compound	space group	functional	ΔH_mix relative to H3GaNF3 (Aem2) and H3InNF3 (Aem2) [meV per atom]
H6InGaN2F6	Cm	DFT-r2SCAN	-1.454